Simulation summary

Within r²SCAN, a (1 1 1)-oriented surface of vacancy-ordered double perovskite rubidium hexachlorostannate(IV) (space group Fm-3m, cubic) (film thickness 17.5 Å) is found to have an average nearest-neighbor distance of 2.689 Å, a vertical distance between the film's topmost and bottommost nuclei of 14.59 Å and a minimum distance between any two atoms of 2.438 Å.
the IrMoO5(0 1 0) surface (space group Amm2, orthorhombic) (film thickness 7.9 Å) was studied in PBE, where its average nearest-neighbor distance equals 1.874 Å, its vertical distance between the film's topmost and bottommost nuclei equals 7.519 Å and its minimum distance between any two atoms equals 1.774 Å.
The (11-20) surface of Y2Sc2Si3 (space group P-6m2) (7.1 Å film) was studied in PBEsol, where its average nearest-neighbor distance equals 2.638 Å, its vertical distance between the film's topmost and bottommost nuclei equals 5.304 Å and its minimum distance between any two atoms equals 2.482 Å.
the α-beryllia(10-10) surface (film thickness 14.0 Å) was studied in PBEsol, where its average nearest-neighbor distance equals 1.606 Å, its vertical distance between the film's topmost and bottommost nuclei equals 12.38 Å and its minimum distance between any two atoms equals 1.502 Å.
the WMoGeSi3(0 1 0) surface (space group Amm2, orthorhombic) (film thickness 4.6 Å) was studied in PBE, where its average nearest-neighbor distance equals 2.548 Å, its vertical distance between the film's topmost and bottommost nuclei equals 2.950 Å and its minimum distance between any two atoms equals 2.509 Å.
Within PBEsol, the (10-10) surface of Zr2TiN3 (space group P-3m1) (10.9 Å film) is found to have an average nearest-neighbor distance of 2.102 Å, a vertical distance between the film's topmost and bottommost nuclei of 9.698 Å and a minimum distance between any two atoms of 1.916 Å.
the theta-tantalum mononitride(11-20) surface (space group P-6m2, hexagonal) (film thickness 4.4 Å) was studied in r²SCAN, where its average nearest-neighbor distance equals 2.114 Å, its vertical distance between the film's topmost and bottommost nuclei equals 2.797 Å and its minimum distance between any two atoms equals 2.069 Å.
A 2D form of orthorhombic silver difluoride (1 layer thick) was studied in PBE+D3(BJ), where its average nearest-neighbor distance equals 2.100 Å, its height difference Δz between the highest and lowest atoms equals 1.841 Å, its unit-cell parameter a equals 3.946 Å and its unit-cell parameter b equals 5.980 Å.
Within PBE, a 2D form of TaNbW2S8 is found to have an average nearest-neighbor distance of 2.434 Å, a height difference Δz between the highest and lowest atoms of 3.136 Å, a unit-cell parameter a of 6.549 Å, a unit-cell parameter b of 11.37 Å, an average distance between Nb and its 6 nearest neighbours of 2.468 Å and an average distance between Ta and its 6 nearest neighbours of 2.464 Å.
Within rVV10, a 2D form of MnCl3 (manganese trichloride) (space group P3_212, trigonal) (thickness of 2 layers) (remark: not the ground state) is found to have an average nearest-neighbor distance of 2.289 Å, a height difference Δz between the highest and lowest atoms of 8.611 Å and a mean interlayer distance of 5.789 Å.
the W2MoGe2Si4(1 0 0) surface (space group Fmm2, orthorhombic) (film thickness 4.6 Å) was studied in r²SCAN, where its average nearest-neighbor distance equals 2.538 Å, its vertical distance between the film's topmost and bottommost nuclei equals 3.142 Å and its minimum distance between any two atoms equals 2.448 Å.
the rock-salt lanthanum monoantimonide(0 0 1) surface (space group Fm-3m, cubic) (film thickness 6.5 Å) was studied in PBE, where its average nearest-neighbor distance equals 3.208 Å, its vertical distance between the film's topmost and bottommost nuclei equals 3.381 Å and its minimum distance between any two atoms equals 3.208 Å.
A 2D form of Sb4SSeTe4 (space group C2/m, monoclinic) (1 layer thick) was studied in PBE+D3(BJ), where its average nearest-neighbor distance equals 2.945 Å, its height difference Δz between the highest and lowest atoms equals 7.054 Å, its unit-cell parameter a equals 4.142 Å and its unit-cell parameter b equals 7.178 Å.
The (11-20) surface of CdZn4S5 (space group R3m) (5.8 Å film) was studied in PBEsol, where its average nearest-neighbor distance equals 2.288 Å, its vertical distance between the film's topmost and bottommost nuclei equals 4.443 Å and its minimum distance between any two atoms equals 2.238 Å.
the Sc2AlN3(1 1 0) surface (space group I4/mmm, tetragonal) (film thickness 8.8 Å) was studied in PBE, where its average nearest-neighbor distance equals 2.077 Å, its vertical distance between the film's topmost and bottommost nuclei equals 6.615 Å and its minimum distance between any two atoms equals 2.006 Å.
the anti-Ruddlesden-Popper Sr4Sb2O(1 0 0) surface (film thickness 4.9 Å) was studied in PBEsol, where its average nearest-neighbor distance equals 2.777 Å, its vertical distance between the film's topmost and bottommost nuclei equals 3.122 Å and its minimum distance between any two atoms equals 2.467 Å.
Within r²SCAN, the Ni3Sn2Bi2(0 0 1) surface (space group C2/m, monoclinic) (film thickness 5.2 Å) is found to have an average nearest-neighbor distance of 2.581 Å, a vertical distance between the film's topmost and bottommost nuclei of 3.758 Å and a minimum distance between any two atoms of 2.528 Å.
Within PBE, the δ′-niobium mononitride(11-20) surface (space group P6_3/mmc, hexagonal) (film thickness 10.4 Å) is found to have an average nearest-neighbor distance of 2.134 Å, a vertical distance between the film's topmost and bottommost nuclei of 8.913 Å and a minimum distance between any two atoms of 2.026 Å.
Within PBEsol, the GaAlN2(0 1 0) surface (space group Pmc2_1, orthorhombic) (film thickness 5.4 Å) is found to have an average nearest-neighbor distance of 1.834 Å, a vertical distance between the film's topmost and bottommost nuclei of 3.506 Å and a minimum distance between any two atoms of 1.818 Å.
the Li3Ag2(1 1 0) surface (space group P4/mmm, tetragonal) (film thickness 4.5 Å) was studied in PBEsol, where its average nearest-neighbor distance equals 2.723 Å, its vertical distance between the film's topmost and bottommost nuclei equals 3.117 Å and its minimum distance between any two atoms equals 2.639 Å.
Within PBE, the WMn2B4(0 1 0) surface (space group Immm, orthorhombic) (film thickness 4.6 Å) is found to have an average nearest-neighbor distance of 1.948 Å, a vertical distance between the film's topmost and bottommost nuclei of 3.206 Å and a minimum distance between any two atoms of 1.755 Å.
Within PBEsol, the C49 titanium disilicide(1 0 0) surface (film thickness 7.0 Å) is found to have an average nearest-neighbor distance of 2.465 Å, a vertical distance between the film's topmost and bottommost nuclei of 5.379 Å and a minimum distance between any two atoms of 2.417 Å.
the RuCoNi(0 1 0) surface (space group P2_1/m, monoclinic) (film thickness 5.1 Å) was studied in PBEsol, where its average nearest-neighbor distance equals 2.392 Å, its vertical distance between the film's topmost and bottommost nuclei equals 3.591 Å and its minimum distance between any two atoms equals 2.378 Å.
Within PBEsol, the rock-salt sodium bromide(0 0 1) surface (space group Fm-3m, cubic) (film thickness 5.9 Å) is found to have an average nearest-neighbor distance of 2.915 Å, a vertical distance between the film's topmost and bottommost nuclei of 3.117 Å and a minimum distance between any two atoms of 2.915 Å.
Within PBEsol, the (11-20) surface of ZrTiN2 (space group R-3m) (6.2 Å film) is found to have an average nearest-neighbor distance of 2.038 Å, a vertical distance between the film's topmost and bottommost nuclei of 4.556 Å and a minimum distance between any two atoms of 1.952 Å.
Within PBE+D3(BJ), a 2D form of VTeSe (space group P3m1, trigonal) (1 layer thick) is found to have an average nearest-neighbor distance of 2.549 Å, a height difference Δz between the highest and lowest atoms of 3.324 Å and a unit-cell parameter a of 3.426 Å.
the SbTe2I(0 0 1) surface (space group Pmma, orthorhombic) (film thickness 11.3 Å) was studied in PBEsol, where its average nearest-neighbor distance equals 2.904 Å, its vertical distance between the film's topmost and bottommost nuclei equals 9.489 Å and its minimum distance between any two atoms equals 2.734 Å.
the MgBe3O4(0 1 0) surface (space group Cm, monoclinic) (film thickness 4.3 Å) was studied in PBE, where its average nearest-neighbor distance equals 1.608 Å, its vertical distance between the film's topmost and bottommost nuclei equals 3.277 Å and its minimum distance between any two atoms equals 1.518 Å.
the pyrite palladium diselenide(0 0 1) surface (film thickness 12.2 Å) was studied in LDA, where its average nearest-neighbor distance equals 2.449 Å, its vertical distance between the film's topmost and bottommost nuclei equals 10.75 Å and its minimum distance between any two atoms equals 2.397 Å.
Within PBE, the TaWGe2Si2(1 0 0) surface (space group C2/m, monoclinic) (film thickness 12.3 Å) is found to have an average nearest-neighbor distance of 2.640 Å, a vertical distance between the film's topmost and bottommost nuclei of 11.00 Å and a minimum distance between any two atoms of 2.540 Å.
Within PBEsol, the MoGeSi(1 1 0) surface (space group C2/m, monoclinic) (film thickness 9.0 Å) is found to have an average nearest-neighbor distance of 2.554 Å, a vertical distance between the film's topmost and bottommost nuclei of 7.929 Å and a minimum distance between any two atoms of 2.510 Å.
The (100) surface of TaNiAl2 (space group I-4m2) (5.6 Å film) was studied in LDA, where its average nearest-neighbor distance equals 2.569 Å, its vertical distance between the film's topmost and bottommost nuclei equals 3.989 Å and its minimum distance between any two atoms equals 2.503 Å.